HfZr2S6 (R-3, No. 148), substitutional tin on the hafnium site, 1 in 4 / r²SCAN+rVV10 / energy of substitution 4.4 eV
CaNb2Ru3 (P4/mmm, No. 123), substitutional zirconium on the niobium site, 1 in 8 / r²SCAN / energy of substitution -0.7 eV
Sc2CoAl4Ge2 (I4/mmm), Si substituting for Ge, 1 in 8 / vdW-DF3-opt1 (remark: doubtful: it includes the strain energy of another functional's geometry) / energy of substitution 0.2 eV
Sr2CaPt7Al2 (C2/m), Zn substituting for Al, 1 in 6 / HSE06 / energy of substitution 1.2 eV
Y4Zr3O12 (P-1, No. 2), substitutional tantalum on the zirconium site (site 2 of 2), 1 in 6 / HSE06 / energy of substitution 3.2 eV
ordered Hg0.4Zn0.6Se (Cm, No. 8), substitutional cadmium on the zinc site (site 1 of 3), 1 in 9 / r²SCAN / energy of substitution 0.1 eV
PbFCl-type CaHCl (P4/nmm), Se substituting for Cl, 1 in 16 / GGA-PBEsol / energy of substitution 3.0 eV
Ba4PoI4 (C2/m, No. 12), substitutional sulfur on the iodine site (5-fold site), 1 in 12 / HSE06 (remark: doubtful: it includes the strain energy of another functional's geometry) / energy of substitution -1.3 eV
GeSi7C7Sn (P3m1, No. 156), substitutional aluminum on the silicon site (site 4 of 7), 1 in 21 / r²SCAN+D3(BJ) / energy of substitution -1.6 eV
ordered Sn0.1875Si0.3125Ge0.5 (Pm, No. 6), substitutional boron on the silicon site (site 3 of 5), 1 in 10 / PET-OMAD-S (machine-learned potential) / energy of substitution 0.9 eV
CaRhN (P42/mmc, No. 131), substitutional iridium on the rhodium site, 1 in 8 / mBEEF (remark: doubtful: it includes the strain energy of another functional's geometry) / energy of substitution 0.2 eV
In5Ga3Te2Se6 (P1, No. 1), substitutional lead on the indium site (site 1 of 5), 1 in 10 / rVV10 / energy of substitution 1.1 eV
Pd5CuAs (P4/mmm), Si substituting for As, 1 in 4 / HSE06 / energy of substitution -0.7 eV
La2CuZn4Ga3 (C222), Ag substituting for Zn (site 3 of 3), 1 in 12 / AM05 (remark: doubtful: it includes the strain energy of another functional's geometry) / energy of substitution 0.3 eV
HfNi2Si2 (I4/mmm, No. 139), substitutional indium on the silicon site, 1 in 10 / HSE06 (remark: doubtful: it includes the strain energy of another functional's geometry) / energy of substitution 2.6 eV
A15 Nb3Al (Pm-3n, No. 223), substitutional magnesium on the aluminum site, 1 in 16 / GGA-PBEsol / energy of substitution 1.8 eV
Cd2Zn2SeTe3 (P3m1, No. 156), substitutional iodine on the tellurium site (site 2 of 3), 1 in 12 / HSE06 / energy of substitution 1.0 eV
paramontroseite VO2 (Pnma), La substituting for V, 1 in 8 / GGA-PBEsol / energy of substitution -2.1 eV
TaZn7 (Fm-3m, No. 225), substitutional indium on the zinc site (next to 12 Zn), 1 in 28 / SG4 / energy of substitution 0.2 eV
BiTlF6 (R-3), Sn substituting for Bi, 1 in 4 / PET-OMat-S+D3(BJ) (machine-learned potential) / energy of substitution -0.7 eV
MgSiO3 ilmenite, substitutional tin on the silicon site, 1 in 14 / WC (remark: doubtful: it includes the strain energy of another functional's geometry) / energy of substitution 4.6 eV
Zn2SiO4-II, substitutional silver on the silicon site, 1 in 8 / GGA-PBEsol / energy of substitution 11.9 eV
La3NbO7 (C2221), Sn substituting for Nb, 1 in 4 / GGA-PBEsol (remark: doubtful) / energy of substitution 5.8 eV
beta-HgS, substitutional phosphorus on the sulfur site, 1 in 16 / r²SCAN / energy of substitution 1.4 eV